DFT results

With r²SCAN+rVV10//rev-vdW-DF2, we obtain for a Cp overlayer on the (100) face of iridium (1.86 nm² cell) (remark: not checked against measurements) an average formation energy per adsorbate with respect to CH<sub>4</sub> and H<sub>2</sub> gases, 0.5 adsorbates/nm² of 3.23 eV, an average formation energy per adsorbate with respect to CH<sub>4</sub> and H<sub>2</sub> gases, 1.1 adsorbates/nm² of 3.28 eV, an average formation energy per adsorbate with respect to CH<sub>4</sub> and H<sub>2</sub> gases, 1.6 adsorbates/nm² of 3.33 eV, an average formation energy per adsorbate with respect to CH<sub>4</sub> and H<sub>2</sub> gases, 2.1 adsorbates/nm² of 3.38 eV, an average formation energy per adsorbate with respect to CH<sub>4</sub> and H<sub>2</sub> gases, 2.7 adsorbates/nm² of 3.44 eV and an average formation energy per adsorbate with respect to CH<sub>4</sub> and H<sub>2</sub> gases, 3.2 adsorbates/nm² of 3.96 eV.
With RPBE//rev-vdW-DF2, we obtain for an adlayer of atomic P on Al-terminated NiAl(100) (1.0 nm² cell) (remark: not checked against measurements) an average formation energy per adsorbate with respect to PH<sub>3</sub> and H<sub>2</sub> gases, 14.1 adsorbates/nm² of -0.26 eV.
With r²SCAN+rVV10//rev-vdW-DF2, we obtain for atomic N adlayer on Rh(100) (1.16 nm² cell) (remark: the surface itself rearranges; at best metastable in rev-vdW-DF2; may be far too high, as forms that rebuild the surface were set aside) an integral formation energy per adsorbate at 15.5 nm⁻², referred to gaseous N<sub>2</sub> of 0.41 eV.
Calculations on an adlayer of dmap on Al-terminated Ni2Al3(10-11) (1.93 nm² cell, dmap: 1-dimethylamino-2-propoxide) with RPBE//rev-vdW-DF2 (remark: not checked against measurements; a forced packing, past saturation) yield a mean formation energy per adsorbate at 4.7 per nm², referenced to CH<sub>4</sub>(g), H<sub>2</sub>O(g), NH<sub>3</sub>(g) and H<sub>2</sub>(g) of 6.20 eV.
With RPBE//rev-vdW-DF2, we obtain for an adlayer of Cp on Al-terminated D023-ZrAl3(110) (1.47 nm² cell) (remark: not checked against measurements) an average formation energy per adsorbate with respect to CH<sub>4</sub> and H<sub>2</sub> gases, 4.8 adsorbates/nm² of 7.28 eV.
Calculations on an overlayer of C adatoms on the Al/Cu-terminated θ-phase CuAl<sub>2</sub>(101) surface (1.41 nm² cell) with RPBE//rev-vdW-DF2 (remark: not checked against measurements; the surface itself rearranges; may be far too high, as forms that rebuild the surface were set aside) yield an average formation energy per adsorbate with respect to CH<sub>4</sub> and H<sub>2</sub> gases, 8.5 adsorbates/nm² of 2.41 eV.
Calculations on an adlayer of CH3O on Al/Cu-terminated η2-CuAl(001) (axes b < c < a) (1.23 nm² cell) with rev-vdW-DF2 (remark: not checked against measurements) yield a coverage-dependent average formation energy per adsorbate, θ = 0.8 nm⁻², relative to CH<sub>4</sub>, H<sub>2</sub>O and H<sub>2</sub> in the gas phase of -0.40 eV.